gas-phase ion-pair formation e⁻ + ZrF(NMe2)2 → ZrF(NMe2)⁻ + NMe2⁺ (rearranged) + e⁻ by ωB97M-V//ωB97X-D3(BJ) (remark: not checked against measurements) -> minimum energy thermochemically required for the reaction at 0 K 9.05 eV
the gas-phase dissociative electron attachment e⁻ + As(NEt2)2(OH) → As(NEt2)(OH)⁻ + NEt2 by r²SCAN-D4//ωB97X-D3(BJ) (remark: not checked against measurements) -> minimum energy thermochemically required for the reaction at 0 K 1.45 eV
gas-phase dissociative attachment (e + HfF$_{4}$(AsH$_{3}$) → F + HfF$_{3}$(AsH$_{3}$)⁻, anion made up of weakly associated fragments) by CCSD(T)//ωB97X-D3(BJ) (remark: not checked against measurements) -> minimum energy thermochemically required for the reaction at 0 K 5.79 eV
polar dissociation of an isolated MgCl(NiPr$_{2}$) molecule by electron impact to isomerized Mg(NiPr$_{2}$)⁺ and Cl⁻ by PBE0-D3(BJ)//ωB97X-D3(BJ) (remark: not checked against measurements) -> minimum energy thermochemically required for the reaction at 0 K 7.80 eV
electron-impact ion-pair formation from gas-phase Cr(CO)$_{4}$(OH$_{2}$) producing Cr(CO)$_{3}$(OH$_{2}$)⁻ and CO⁺ by B2GP-PLYP-D3(BJ)//ωB97X-D3(BJ) (remark: not checked against measurements; a ground state's spin is unsure; spin-contaminated) -> minimum energy thermochemically required for the reaction at 0 K 15.46 eV
gas-phase ion-pair formation e⁻ + BCl2(iPr-amd) → BCl2⁻ + iPr-amd⁺ (rearranged) + e⁻, iPr-amd: N,N'-diisopropylacetamidinato by r²SCAN-D4//ωB97X-D3(BJ) (remark: not checked against measurements) -> minimum energy thermochemically required for the reaction at 0 K 9.59 eV
gas-phase dissociative electron attachment e⁻ + ScH(NEtMe)2 → ScH(NEtMe) + NEtMe⁻ by PBE0-D3(BJ)//ωB97X-D3(BJ) (remark: not checked against measurements) -> minimum energy thermochemically required for the reaction at 0 K 3.17 eV
gas-phase dissociative electron attachment e⁻ + YCp2(SH) → YCp2⁻ + SH by ωB97M-V//ωB97X-D3(BJ) (remark: not checked against measurements; spin-contaminated) -> minimum energy thermochemically required for the reaction at 0 K 4.03 eV
gas-phase dissociative ionization e⁻ + PMe2(OiPr) → PMe2⁺ + OiPr + 2 e⁻ by CCSD(T)//ωB97X-D3(BJ) (remark: not checked against measurements) -> minimum energy thermochemically required for the reaction at 0 K 11.69 eV
gas-phase dissociative electron attachment e⁻ + Cr(CO)4(NMe3) → Cr(CO)3(NMe3)⁻ + CO by PBE0-D3(BJ)//ωB97X-D3(BJ) (remark: not checked against measurements; the double hybrid and the other functionals disagree) -> minimum energy thermochemically required for the reaction at 0 K 0.95 eV
the gas-phase dissociative ionization e⁻ + GeH(NMe2) → GeH + NMe2⁺ (rearranged) + 2 e⁻ by B2GP-PLYP-D3(BJ)//ωB97X-D3(BJ) (remark: not checked against measurements) -> minimum energy thermochemically required for the reaction at 0 K 9.13 eV
gas-phase dissociative electron attachment e⁻ + BMe2Ph → BMePh + CH3⁻ by ωB97M-V//ωB97X-D3(BJ) (remark: not checked against measurements) -> minimum energy thermochemically required for the reaction at 0 K 4.46 eV